DFT results

Crystal & Symmetry & Case & Functional & Remark & Result \\
\hline
ordered MgS$_{0.5}$Se$_{0.5}$(1 1 0) surface & I$\bar{4}$2d, #122 & d$_{slab}$ = 6.1 Å & r2SCAN meta-GGA & - & calculated E$_g$ 3.36 eV \\
Ru$_2$AlSi(1 1 0) surface & P4/mmm, #123 & d$_{slab}$ = 8.3 Å & rVV10 & doubtful: it includes the strain energy of another functional's geometry & surface energy σ 2.17 J m-2 \\
In6N3PAs2 & Cm & - & r2SCAN meta-GGA & - & lattice parameter a 14.42 angstrom; unit-cell edge length b 3.875 angstrom; c lattice constant 9.343 angstrom \\
La2RhPdGe4 & Pm & neutral La vacancy (next to 10 Ge, 4 Pd and 1 Rh), 32-atom cell & DFT (PBEsol) & - & electronic density of states near the Fermi level (within about 0.4 eV) 0.514 states/eV per atom \\
KBiSeTe & R3m & (11-20) surface, 6.6 Å film & r2SCAN+D4 & - & electron affinity χ 3.34 eV \\
BaCaZn & P4/mmm & (110) surface, 10.9 Å film & PET-OMAD-S (machine-learned potential) & - & surface energy σ 0.34 J m-2 \\
RuPdGeSi(0 1 0) surface & Pmn2$_1$, #31 & d$_{slab}$ = 11.3 Å & HSE06 hybrid DFT & - & calculated E$_g$ 0.00 eV \\
CsCaInBr$_6$(11$\bar{2}$0) surface & P312, #149 & d$_{slab}$ = 3.6 Å & r2SCAN+D4 & - & surface energy σ 0.17 J m-2 \\
Ce$_2$Pd$_2$Pb(1 0 0) surface & P4/mbm, #127 & d$_{slab}$ = 3.9 Å & HSE06 hybrid DFT & - & calculated E$_g$ 0.00 eV \\
CsCuO & I4/mmm, #139 & - & r2SCAN+D3(BJ) & - & ΔE$_f$ -1.06 eV/atom \\
CsRb2MgBr5 & Immm & - & HISS & - & calculated E$_g$ 5.48 eV \\
Ti$_2$Rh & I4/mmm, #139 & point defect $\mathrm{Ru_{Rh}}$, sublattice concentration 1/9 & r2SCAN meta-GGA & doubtful & substitutional energy 0.22 eV \\